Computed values

Crystal; Symmetry; Case; Method; Initial modulus of elasticity [GPa]
C; Fd-3m; compressive loading in the [111] direction, uniaxial stress state; r2SCAN meta-GGA; 1235
SiO2; P3121; alpha-quartz, compressed in the [2-1-10] direction with the remaining stresses relaxed to zero; r2SCAN meta-GGA; 75
LiTaO3; R3c; LiNbO3 prototype, [10-10] tensile loading, all other stresses zero; r2SCAN meta-GGA; 215
Rh; Fm-3m; in compression along [111], other stresses relaxed; r2SCAN meta-GGA; 481